CuAl7 (space group C2/m) (at 1.5 GPa) was studied in DFT (PBEsol), where its distance from copper to the furthest atom in its first coordination sphere equals 2.794 angstrom and its ΔV/V equals -1.596 %. Within DFT (PBEsol), Ni3Cu5 (space group Cm) (+0.75% biaxial strain in the (001) plane) is found to have a distance from copper to the furthest atom in its first coordination sphere of 2.531 angstrom and an out-of-plane strain ε_⊥ for the (001) orientation of -0.831 %. CuO2 (space group Cmcm) was studied in r²SCAN+D3(BJ), where its distance from copper to the furthest atom in its first coordination sphere equals 1.995 angstrom. Al6Cu2Mn3Ni (space group #10) (under 4.5 GPa pressure) was studied in DFT (PBE), where its distance from copper to the furthest atom in its first coordination sphere equals 2.800 angstrom and its ΔV/V equals -3.212 %. AgAlCuPt (space group #47) ([010] axis strained uniaxially by +1%) was studied in r2SCAN meta-GGA, where its distance from copper to the furthest atom in its first coordination sphere equals 2.860 angstrom and its mean lateral strain ε_lat equals -0.463 %. Within DFT (PBEsol), AgCu2Ni (space group #3) (under biaxial strain of +3% in the (001) plane) is found to have a distance from copper to the furthest atom in its first coordination sphere of 2.775 angstrom and an out-of-plane strain ε_⊥ for the (001) orientation of -2.247 %. Within DFT (PBEsol), AlCuMoNi (space group #47) is found to have a distance from copper to the furthest atom in its first coordination sphere of 2.650 angstrom. Within r2SCAN meta-GGA, Ag5CuSn2 (space group #25) ([100] axis strained uniaxially by +3%) is found to have a distance from copper to the furthest atom in its first coordination sphere of 2.975 angstrom and a mean lateral strain ε_lat of -1.098 %. AlCu2O4Sc (space group #12) ([010] axis strained uniaxially by -0.5%) was studied in r2SCAN meta-GGA, where its distance from copper to the furthest atom in its first coordination sphere equals 1.846 angstrom and its mean lateral strain ε_lat equals 0.096 %. AgCuIn (space group #8) (under biaxial strain of +1% in the (001) plane) was studied in DFT (PBEsol), where its distance from copper to the furthest atom in its first coordination sphere equals 3.465 angstrom and its out-of-plane strain ε_⊥ for the (001) orientation equals -1.540 %. Cu2H2OS (space group #6) (under biaxial strain of +0.8% in the (001) plane) was studied in DFT (PBE), where its distance from copper to the furthest atom in its first coordination sphere equals 2.351 angstrom and its out-of-plane strain ε_⊥ for the (001) orientation equals -1.298 %. Ag3AuCu2Sn2 (space group #38) (under biaxial strain of -1.5% in the (001) plane) was studied in DFT (PBEsol), where its distance from copper to the furthest atom in its first coordination sphere equals 3.161 angstrom and its out-of-plane strain ε_⊥ for the (001) orientation equals 2.218 %.